Formula	System	Functional	Remark	Result
O<sub>2</sub>(ads) on Ni(111)	-	optB88-vdW//rev-vdW-DF2	the same calculation in rev-vdW-DF2 missed its lab check	adsorption energy E<sub>ads</sub> (negative = bound) -1.73 eV; formation energy w.r.t. H<sub>2</sub>O(g) + H<sub>2</sub>(g) 3.04 eV
Si<sub>2</sub>Cl<sub>6</sub> on alpha-cristobalite SiO<sub>2</sub>(101) bearing 4.9 surface Si-CH<sub>3</sub> groups per nm²	undissociated, 0.61 molecules/nm²	HSE06-D3//r²SCAN+rVV10	not checked against measurements	adsorption energy (negative if bound) -0.52 eV
H2O adsorbed on Si-terminated CoSi2(111)	-	rev-vdW-DF2	this method missed its lab check	adsorption energy E<sub>ads</sub> (negative = bound) -0.34 eV
ZnEt2 adsorbed on bare monoclinic ZrO2(-111)	coverage 0.75 per nm², intact	HSE06-D3//r²SCAN+rVV10	not checked against measurements	adsorption energy (negative if bound) -1.67 eV
H<sub>2</sub> on Cp-precovered Rh(111) (2.5 Cp/nm²)	in-plane cell area 1.57 nm²	optB88-vdW//rev-vdW-DF2	the same calculation in rev-vdW-DF2 missed its lab check on clean surfaces; an adsorbed state may be short-lived	adsorption energy E<sub>ads</sub> (negative = bound) -0.13 eV
SiF<sub>2</sub> on an a-HfO<sub>2</sub> surface with an OH density of 6.7 nm⁻²	undissociated, 0.84 molecules/nm²	RPBE-D3//r²SCAN+rVV10	not checked against measurements; one small patch, and a learned potential made the glass	adsorption energy (negative if bound) -0.96 eV
HfBr<sub>3</sub> adsorbed on the Si-terminated HfSi(210) surface (b < c < a)	-	rev-vdW-DF2	this method missed its lab check	adsorption energy E<sub>ads</sub> (negative = bound) -4.02 eV; formation energy referenced to solid Hf and gas-phase HBr and H<sub>2</sub> -6.54 eV
Zr(NMe2)4 adsorbed on β-Si3N4(0001) with 6.0 NH2 and 6.0 NH per nm²	undissociated, 0.67 molecules/nm²	rev-vdW-DF2//r²SCAN+rVV10	not checked against measurements	adsorption energy (negative if bound) -0.77 eV
Al(N(CH3)2)2(Me-amd) adsorbed on Al-terminated RuAl(100)	Me-amd: N,N'-dimethylacetamidinate	optB88-vdW//rev-vdW-DF2	the same calculation in rev-vdW-DF2 missed its lab check	adsorption energy E<sub>ads</sub> (negative = bound) -3.00 eV; ΔE<sub>f</sub> [Al(s), CH<sub>4</sub>(g), NH<sub>3</sub>(g), H<sub>2</sub>(g) reference] 3.30 eV
O-precovered Mo(110) (8.0 O per nm²) with adsorbed MoOF<sub>4</sub>	in-plane cell area 1.12 nm²	rev-vdW-DF2	this method missed its lab check on clean surfaces; the layer rearranges into a higher form than its reference, and a lower one may exist	adsorption energy E<sub>ads</sub> (negative = bound) -2.30 eV
SiCl4 adsorbed on bare bixbyite In2O3(111)	coverage 0.56 per nm², intact	rev-vdW-DF2//r²SCAN+rVV10	not checked against measurements; at best metastable, as a reacted form is lower in r2SCAN+rVV10	adsorption energy (negative if bound) -0.53 eV
Si(nPr)Cl3 adsorbed on bare Cu2O(111)	coverage 0.81 per nm², intact	rev-vdW-DF2//r²SCAN+rVV10	not checked against measurements; at best metastable, as a reacted form is lower in r2SCAN+rVV10	adsorption energy (negative if bound) -0.88 eV
atomic Cl adsorbed on Al-terminated θ-CuAl2(001) precovered with 9.6 Cl per nm²	1.46 nm² cell	optB88-vdW//rev-vdW-DF2	the same calculation in rev-vdW-DF2 missed its lab check on clean surfaces; the surface itself rearranges; an adsorbed state may be short-lived; the layer has a lower arrangement that the search missed; may include a further rebuilding of the surface	adsorption energy E<sub>ads</sub> (negative = bound) -3.53 eV; adsorption energy difference from the bare surface (positive if weaker) 0.40 eV
HCl adsorbed on Si(110), with one H on each top Si atom	coverage 0.80 per nm², intact	CCSD(T)-corrected RPA+rSE//r²SCAN+rVV10	not checked against measurements	adsorption energy (negative if bound) -0.12 eV
NiCp2 adsorbed on bare Ge(100), with buckled dimers (p(2×2))	undissociated, 0.78 molecules/nm²	RPBE-D3//r²SCAN+rVV10	the same calculation in r2SCAN+rVV10 missed its lab check; partly dissociated, with a bond stretched by over 18%	adsorption energy (negative if bound) -1.84 eV
Ni(tmeda)Cl2 adsorbed on Si-terminated NiSi2(111)	tmeda: tetramethylethylenediamine	optB88-vdW//rev-vdW-DF2	the same calculation in rev-vdW-DF2 missed its lab check; some starts fell apart, so it may be short-lived	adsorption energy E<sub>ads</sub> (negative = bound) -1.75 eV; formation energy referenced to solid Ni and gas-phase CH<sub>4</sub>, NH<sub>3</sub>, HCl and H<sub>2</sub> 3.13 eV
Me2S adsorbed on hydroxylated α-Al2O3(0001), with 15.3 bridging OH per nm²	undissociated, 0.73 molecules/nm²	HSE06-D3//r²SCAN+rVV10	not checked against measurements	adsorption energy (negative if bound) -0.58 eV
O<sub>2</sub> adsorbed on hydroxylated wurtzite ZnO(10-10), with 3.0 terminal OH, 3.0 bridging OH and 3.0 H<sub>2</sub>O per nm²	undissociated, 0.75 molecules/nm²	RPBE-D3//r²SCAN+rVV10	not checked against measurements	adsorption energy (negative if bound) -0.13 eV
AlMe2Cl adsorbed on amorphous Si2N2O with 1.7 NH2, 3.4 OH and 3.4 NH per nm²	coverage 0.85 per nm², intact	RPBE-D3//r²SCAN+rVV10	not checked against measurements; one small patch, and a learned potential made the glass; counts from the monomer, though the vapour can be largely dimers; the surface is metastable, as it has a lower form	adsorption energy (negative if bound) -1.35 eV
pyridine adsorbed on GaN(0001), with OH on three in four of the top Ga atoms and H2O on the rest	undissociated, 0.95 molecules/nm²	HSE06-D3//r²SCAN+rVV10	not checked against measurements; the slab has an unscreened polarization field; the surface is metastable, as it has a lower form	adsorption energy (negative if bound) -0.75 eV
H<sub>2</sub>S on hydroxylated β-Ga<sub>2</sub>O<sub>3</sub>(010) with 5.8 μ1-OH and 5.8 bridging OH per nm²	undissociated, 0.73 molecules/nm²	HSE06-D3//r²SCAN+rVV10	not checked against measurements	adsorption energy (negative if bound) -0.59 eV
trimethylsilyldimethylamine adsorbed on unpassivated ruthenium (0001)	undissociated, 0.99 molecules/nm²	RPA@PBEsol//r²SCAN+rVV10	not checked against measurements	adsorption energy (negative if bound) -0.88 eV
CH<sub>3</sub>F on bare TiO<sub>2</sub> anatase (101)	undissociated, 0.86 molecules/nm²	HSE06-D3//r²SCAN+rVV10	not checked against measurements	adsorption energy (negative if bound) -0.58 eV
MoOBr adsorbed on Mo/N-terminated β-Mo2N(001)	-	optB88-vdW//rev-vdW-DF2	the same calculation in rev-vdW-DF2 missed its lab check	adsorption energy E<sub>ads</sub> (negative = bound) -5.92 eV; ΔE<sub>f</sub> [Mo(s), HBr(g), H<sub>2</sub>O(g), H<sub>2</sub>(g) reference] -2.82 eV